Calculated properties

Task: estimate the ωB97M-V/SMD//B3LYP-D4 result for the second transition state in the aqueous cleavage of the Ge-O bond of GeF3-OSiH3 (a cluster model of SiGe's oxide) by HF (3 further explicit waters, etchant at 1 mol/L, associative path; at this point: Ge-O forms and H transfer).
Answer: Wiberg bond order (WBO) of the germanium–oxygen bond to the leaving group 0.68, IAO atomic charge at the Ge centre 1.91 e, net atomic charge of the leaving O from IAO population analysis -0.96 e and Wiberg bond index of the forming Ge–O bond 0.03

Task: estimate the ωB97M-V/SMD//B3LYP-D4 result for the intermediate in the aqueous cleavage of the Ge-O bond of Ge(OH)3-OGe(OH)3 (a cluster model of GeO2) by F⁻ (6 further explicit waters, etchant at 1 mol/L, associative path; at this point: adduct).
Answer: Wiberg bond order (WBO) of the germanium–oxygen bond to the leaving group 0.57, IAO atomic charge at the Ge centre 1.76 e, net atomic charge of the leaving O from IAO population analysis -0.94 e and Wiberg bond index (WBI) for the new Ge-F bond 0.47